Calculated properties

LAK on r2SCAN geometries gives an In atom (bonded to 6 O and 1 H; to 7 O without the defect; 2.06 Å from the defect) at an O vacancy holding two H (charge 0; as two H on metals; the missing O was bonded to 3 In and 1 Zn; nearest metals In at 2.2 Å, Zn at 2.2 Å, In at 2.3 Å, In at 2.5 Å and Ga at 3.2 Å) in amorphous multicomponent oxide with In, Ga and Zn cations in a mole ratio of 4:1:1 (remark: such values missed their lab check, which had only other elements; a learned potential made the glass; the sign means little, as η is near 1) a ¹¹⁵In C_Q of -177 MHz.
ωB97M-V/SMD//B3LYP-D4 predicts that the aqueous cleavage of the Si-O bond of SiF3-OH by H2PO4⁻ (3 further explicit waters, etchant at 1 mol/L, associative path) (remark: this method missed its lab check) has an electronic energy of the product complex relative to the isolated reactants of -34.9 kJ/mol.
HISS gives lutetium incorporated on the hafnium sublattice adjacent to the oxygen vacancy in monoclinic hafnium dioxide (P21/c) (O site surrounded by 3 Hf atoms averaging 2.08 Å away, m_tot(q = -1) = 0 μB, m_tot(q = -2) = 1 μB) (remark: the pair isn't bound at some charges; the host also self-traps holes; such values missed their lab check) a PL FWHM (0 K, hole capture, initial charge -2) of 0.50 eV.
r2SCAN+rVV10 gives a ferroelectric o-phase (Pca21) Hf0.5Zr0.5O2 (001) layer between two grounded O-terminated RuO2 (100) contacts (8 cation planes thick, ordered alloy, rutile RuO2 strained to fit the film, abrupt single-domain model, polarization counted from cubic fluorite, with 1/2 O removed and 1/2 F added for each outermost cation at its top interface) (remark: not checked against measurements; an electrode reconstructed; an energy is sensitive to spin) a [E(P↑) − E(P↓)]/A of 0.34 J m⁻².
PBE0-D3(BJ)//ωB97X-D3(BJ) predicts that the gas-phase abstraction Ru(p-cymene)(1,3-cyclohexadiene) + CH3 → Ru(cyclo[C(C(CH3)2)CHCHC(CH3)CHCH])(1,3-cyclohexadiene) + CH4 (chd: 1,3-cyclohexadiene, cymene: p-cymene) (remark: the same calculation in ωB97M-V missed its lab check on activation energies) has an enthalpy of the doublet transition state relative to the separated reactants at 298 K of 15.4 kJ/mol.
ωB97X-D3(BJ) gives the gas-phase ligand exchange Cu(acac)2 + Al(CH3)3 → Cu(acac)(CH3) + Al(acac)(CH3)2 (acac: acetylacetonate) an entropy of activation at 298 K and 1 bar (doublet pathway, from separated reactants) of -204.8 J/(mol K) and a zero-point energy correction to the activation enthalpy from separated reactants (doublet pathway) of 7.9 kJ/mol.
PBEsol on HSE06 geometries predicts that an O vacancy with added N (charge +4; spin moment 1 μB; 0.3 Å into the amorphous HfO2 from the interface; nearest its centre are N at 0.0 Å, O at 1.3 Å and O at 1.4 Å) in a stack of amorphous HfO2 on amorphous InGa3Zn2O8 (remark: atoms' shifts narrowly missed their lab check; one small model of the interface; includes a wider rearrangement of the stack; atoms move off their sites) has a defect-induced ΔE_B(O 1s) (initial state, one atom 2.9 Å from the defect center, higher of 2 distinct values there) of 0.68 eV, a defect-induced chemical shift of the hafnium 4f binding energy (initial state, one atom, lower-valued of 2 environments at 3.2 Å from the defect centre) of 0.35 eV, a defect-induced ΔE_B(Hf 4f) (initial state, one atom 3.2 Å from the defect center, higher of 2 distinct values there) of 0.58 eV, a change in initial-state O 1s binding energy caused by the defect at one atom 3.3 Å from its centre of 0.17 eV, a defect-induced chemical shift of the oxygen 1s binding energy (initial state, one atom, lower-valued of 2 environments at 3.4 Å from the defect centre) of 0.39 eV and a defect-induced ΔE_B(O 1s) (initial state, one atom 3.4 Å from the defect center, higher of 2 distinct values there) of 0.56 eV.
r2SCAN+rVV10 predicts that the reaction Si-O + HBr → Si-Br + H-O of one molecule with one Si-O bond in H-free a-SiO_xC_y with 9 at.% C (cell composition Si42C10O64) (initial state with the molecule adjacent, one site selected for a low TS, site geometry: d(Si–O) = 1.68 Å, ∠Si–O–Si = 125°, neighbors: 3 O + 1 C (attacked Si), 2 Si (leaving O)) (remark: the glass is a bond-switching model) has a Bader charge on the attacked Si atom of 3.14 e, a leaving O Bader charge of -1.62 e, an AIM charge on the bromine atom from the reactant molecule of -0.17 e and a net Bader charge on the transferring H of 0.19 e.
DFT (r2SCAN) predicts that an O atom (bonded to 2 Ga and 1 Zn; 3.46 Å from the defect) at an O vacancy (charge +2; the missing O was bonded to 2 Ga and 1 Zn; nearest metals Ga at 1.7 Å, Ga at 2.0 Å, Zn at 2.3 Å, Ga at 2.6 Å and Ga at 2.7 Å) in gallium zinc oxide (amorphous, 1 Ga per 1 Zn) (remark: not checked against measurements; a learned potential made the glass; without the cell's charged background, about 0.2 eV higher per unit of positive charge; with the core hole its sign may differ) has an initial-state O 1s core-level shift (CLS) from the mean O binding energy in the defect-free film of 0.20 eV and an initial-state oxygen 1s core-electron binding energy minus that of the same atom without the defect of 0.03 eV.
CCSD(T)//ωB97X-D3(BJ) gives the gas-phase dissociative ionization e⁻ + Ta(NEt)F3 → TaF3⁺ + NEt + 2 e⁻ (remark: not checked against measurements) a 0 K thermochemical threshold energy of 14.13 eV.
ωB97X-D3(BJ) gives the insertion reaction B(CH3)3 + GeH2 → CH3B(CH3)GeH2CH3 in the gas phase a first reactant's reacting B–C bond length of 1.58 angstrom, a BO_Mayer(B–C) of the reacting bond in reactant 1 of 1.19 and a B partial charge in the first reactant (Hirshfeld scheme) of 0.20 e.
detailed balance with unit sticking on r2SCAN+rVV10//rev-vdW-DF2 predicts that cyclo[CH2CH2CH2CH2CH2] adsorbed on Sc/Si-terminated ScSi(010) (axes c < a < b) (remark: the same calculation in rev-vdW-DF2 missed its lab check on binding energies) has a log10(k_des/s⁻¹) at 200 °C of 10.9, a log10(k_des/s⁻¹) at 300 °C of 11.9 and a log10(k_des/s⁻¹) at 400 °C of 12.5.
HSE06+D3(BJ)//r2SCAN+rVV10 gives a 2-atom bismuth cluster on the bare (110) surface of rutile TiO2 (unreacted with the surface) (remark: the same calculation in r2SCAN+rVV10 missed its lab check; depends on the slab's thickness) an energy of the non-flat (heaped or upright) geometry referenced to the flat-lying geometry of 0.75 eV.
r2SCAN+rVV10 gives the etch step *Zn + *OH + HI(g) → *Zn-I + H2O(g) (HI turning OH into H2O) on hydroxylated wurtzite ZnO(0001) with 5.6 bridging OH per nm² (lateral cell size: 1.08 nm²) (remark: the polar slab has an unscreened field) a Δμ_⊥ per cell (outward positive, post-step minus pre-step surface, any gas product gone) of -0.61 e Å.
DFT (r2SCAN) gives tetragonal MoSi2(110) ∥ 3C-SiC(111) (Si-terminated) coincidence interface with Mn on an Si site (one solute per 0.71 nm² of interface, lattice-matched at 4:9 surface cells with a 0.1° twist, mismatch strain of -2% and -2.3% taken up by SiC) (remark: not checked against measurements; an idealized interface, with no sites tried inside the SiC) an E_FS^seg, bulk MoSi2 substitutional site to MoSi2 fracture surface (negative if bound) of -1.34 eV.
BEEF-vdW on rev-vdW-DF2 geometries gives an ordered monolayer of the thiol C6H5F9S (R-SH → RS* + ½ H2, R = 1H,1H,2H,2H-perfluorohexyl) on clean Au(111) (2.75 × 10¹⁴ molecules/cm², 1 per cell) (remark: not checked against measurements; without the metal adatoms that real thiolates bind; without the herringbone reconstruction) a reaction energy per molecule relative to the uncoated surface and gas-phase molecules (negative = favorable) of -0.56 eV.
DD-RSH-CAM predicts that chlorine in an interstitial position in GeAsSe (Pnna) (remark: this charge state isn't settled) has a nearest-neighbour distance d_NN of Cl (neighbour: Ge), charge -3 of 2.77 angstrom.
PBEsol with a finer k-mesh on r2SCAN+rVV10 geometries predicts that a ferroelectric o-phase (Pca21) ZrO2 (111) layer between two grounded Ru (0001) contacts (6 cation planes thick, hcp Ru strained to fit the film, abrupt single-domain model, polarization counted from cubic fluorite, polarized from bottom to top, with one O vacancy just under cation plane 3 from the bottom (by its place in the cubic fluorite), on a site that is fourfold in the bulk, one per 46 Å², neutral cell) (remark: not checked against measurements) has a ΔE_vac (ref. O2, 0 K, uncorrected) of 5.88 eV.
binary-encounter-Bethe (BEB) theory on G0W0 levels//ωB97X-D3(BJ) predicts that gaseous PH2(OMe) (name: methoxyphosphine) (remark: not checked against measurements) has an electron energy at the peak of the ionisation cross section of 74 eV.
DD-r2SCAN gives hafnium incorporated on the lanthanum sublattice adjacent to the lanthanum vacancy in A-lanthanum(III) oxide (lowest formation energy configuration for each q) (remark: not checked against measurements) a relaxation volume in charge state -2 with the Fermi level at the valence band maximum of 4.3 Å3, a relaxation volume in charge state -2 with the Fermi level at the conduction band minimum of 3.3 Å3, a linear strain dependence of the formation energy under in-plane biaxial tension on (001), defect charge -2, Fermi level pinned at the valence band edge of 3 meV/%, a dE_f/dε for uniaxial stress ∥ [100] (ε > 0 in tension, q = -2, E_F = E_VBM, min. over orientations) of -11 meV/% and a maximum strain derivative of the defect formation energy over orientations, uniaxial tension along [100], charge state -2, Fermi level at the VBM of 23 meV/%.
PBEsol ΔSCF on r2SCAN+rVV10 geometries gives an N atom (in C4H13N2OTi; bonded to 2 C and Ti) of the adsorbed product of the step O-Ti(NMe2)3* + H2O → O-Ti(NMe2)2(OH)* + HNMe2 (earlier: Ti(NMe2)4 binds at O-H and loses NMe2 as HNMe2) on a-Ta2O5 functionalized with OH at 4.7 groups/nm² (adsorption density 0.79 nm⁻²) (remark: its lab check passed, but had no case like this; one small patch, and a learned potential made the glass; the surface is metastable, as it has a lower form; the product may have lower forms) a N 1s core ionization energy (relative to the vacuum level of the surface with no adsorbate, calibrated using one experimental peak) of 403.03 eV.
DFT (r2SCAN) predicts that Ar at the coincidence interface between Cu(111) and bcc Ta(110) (areal solute density 1/0.78 nm⁻², commensurate 14:10 surface cells, θ = 10.2°, ε(Ta) = 3.1%, -2.7%) (remark: this method missed its lab check; an idealized interface, with no sites tried inside the Ta; the conductor would break within itself first) has a ΔW_sep per solute atom (Rice-Wang), solute on the Cu fracture surface, negative for embrittlement of -5.50 eV and a Δ(2γ_int), solute on the Cu fracture surface of -1.14 J m⁻².
harmonic transition-state theory on optB88-vdW//rev-vdW-DF2 gives the reaction Ni(tmeda)Cl2* → Ni(tmeda)Cl* + Cl* on Ni/Si-terminated NiSi(111) precovered with 3.9 I per nm² (1.54 nm² cell, tmeda: tetramethylethylenediamine) (remark: the same calculation in rev-vdW-DF2 missed its lab check on clean surfaces' barriers; may be too fast, as any rise to the separated fragments isn't counted) a 200 °C forward rate constant, log10(k/s⁻¹) of 8.7, a 300 °C forward rate constant, log10(k/s⁻¹) of 9.4 and a 400 °C forward rate constant, log10(k/s⁻¹) of 9.8.
DFT (r2SCAN) predicts that Sn_i migration in tungsten hemicarbide (W2C) (P-31m) has a net Bader charge of the Sn atom in the transition state of 0.04 e, a magnetic moment of Sn at the transition state of 0 μ_B, a V_rel (saddle point) of 24.2 Å3, a d_min(Sn-W) at the TS of 2.49 angstrom and a d_min(Sn-C) at the TS of 2.53 angstrom.
HSE06 on r2SCAN geometries predicts that Zn interstitial at the Sb-core 90° Shockley partial dislocation in gallium(III) antimonide (GaSb) (F-43m) (Burgers vector 1/6⟨112⟩, line along ⟨110⟩, glide plane (111), core structure: glide set, with the double-period reconstruction, one defect per 17.3 Å of line) (remark: not checked against measurements; an electronic state is unsure) has a ground-state charge of the core-segregated defect with E_F at the middle of the band gap of -2 e, a lowest-formation-energy charge state in the bulk crystal, E_F at midgap of 0.00 e and a +2/0 charge-state transition energy in the bulk crystal, away from the dislocation, referenced to the bulk valence band edge of 0.02 eV.
ωB97M-V/SMD//B3LYP-D4 gives the first transition state in the aqueous cleavage of the Si-O bond of SiF3-OAl(OH)2(H2O) (a cluster model of a silicate of Al) by H3PO4 (3 further explicit waters, etchant at 1 mol/L, associative path; at this point: Si-O forms and H transfer) a Wiberg bond index of the Si–O bond to the leaving group of 0.90, a central Si atomic charge (IAO) of 2.04 e, an IAO-derived partial atomic charge on the O being displaced of -1.05 e and a Si-O WBO (bond being formed) of 0.20.
transition-state theory on r2SCAN+rVV10 predicts that the reaction O-WF5* + BH3 → O-WHF4* + BH2F (ligand swap with a co-reactant; following O-H* + WF6 → O-WF5* + HF; the grafted W is bonded to one O of the surface) on SiO2(101) surface (α-cristobalite) bearing 4.9 OH/nm² as single silanols (1.63 nm² simulation cell) (remark: not checked against measurements; a higher saddle may lie on the way; a lower path may exist; the products lie above the transition state) has a log10 of the gas-surface reaction rate in s⁻¹ per free site at a reactant gas pressure of 1 Torr and 200 °C of 0.9, a log10 of the gas-surface reaction rate in s⁻¹ per free site at a reactant gas pressure of 1 Torr and 300 °C of 1.0, a log10 of the gas-surface reaction rate in s⁻¹ per free site at a reactant gas pressure of 1 Torr and 400 °C of 1.0, a log10 of the rate constant in s⁻¹ from the adsorbed state at 100 °C of 0.8, a log10 of the rate constant in s⁻¹ from the adsorbed state at 200 °C of 3.2 and a log10 of the rate constant in s⁻¹ from the adsorbed state at 300 °C of 4.8.
LAK on r2SCAN geometries gives an O atom (bonded to 2 Ga and 1 Zn; 2.86 Å from the defect) at interstitial H (charge -1; as H on metal; nearest metals Ga at 1.7 Å, Zn at 1.8 Å, Zn at 2.3 Å, Ga at 2.4 Å and Ga at 3.5 Å) in amorphous multicomponent oxide with In, Ga and Zn cations in a mole ratio of 1:1:2 (remark: such values missed their lab check; a learned potential made the glass; usually not the lowest form at this charge) a NQCC C_Q for ¹⁷O of 5.01 MHz.
DD-PBE0 on r2SCAN geometries gives interstitial Mo in amorphous ZrO2 (average of the lowest-energy sites of the cells) (remark: not checked against measurements; a learned potential made the glass; an electronic state is unsure; charge or spin leaves the guest in some cells) a (+2/0) charge transition level above the VBM of 4.22 eV.
HISS + transition-state theory with r2SCAN prefactors predicts that interstitial oxygen in amorphous indium gallium zinc oxide (In:Ga:Zn = 3:1:2) (per-site values, averaged) (remark: a learned potential made the glass; not checked against measurements; it may sooner change its charge at some sites; a lower hop is often missed; leaves out hops that are too fast for the theory, which lowers the mean) has a decimal logarithm of the per-second rate at which the extra oxide ion moves on over the lowest barrier, charge -2, at 100 °C of 2.8, a decimal logarithm of the per-second rate at which the extra oxide ion moves on over the lowest barrier, charge -2, at 250 °C of 5.7 and a decimal logarithm of the per-second rate at which the extra oxide ion moves on over the lowest barrier, charge -2, at 400 °C of 7.3.
DD-PBE0 on HSE06 geometries predicts that yttrium incorporated on the germanium sublattice adjacent to the oxygen vacancy in alpha-quartz germanium oxide (charge 0, spin 1/2, about C1 symmetry, nucleus: Y with 6 O at 2.07 to 3.01 Å, part of the defect, 3.47 Å from the atom with the most spin) (remark: this charge is never the stable one; the isotropic part lacks core polarization) has an isotropic hyperfine constant a of yttrium-89 of -3.22 MHz and an A_dip(⁸⁹Y) (A∥ = A_iso + 2A_dip) of -0.36 MHz.
transition-state theory on HSE06-D3(BJ)//r2SCAN+rVV10 predicts that the etch step CHF3(g) → CHF (on 1 N) + 2 F (each on 1 Si), with the surface's Si-N parted, and Si-N and Si-N formed (CHF3 breaking its C-F bond) on bare β-Si3N4(0001) (1.50 nm² cell) (remark: not checked against measurements; the surface is metastable, as it has a lower form) has a log₁₀[r(1 Torr, 600 °C)/s⁻¹] for reaction from the gas phase (r per free site) of 4.5, a lg(k/s⁻¹) for surmounting the energy barrier from the path's initial geometry at 25 °C of 9.2, a lg(k/s⁻¹) for surmounting the energy barrier from the path's initial geometry at 250 °C of 10.8 and a lg(k/s⁻¹) for surmounting the energy barrier from the path's initial geometry at 600 °C of 11.6.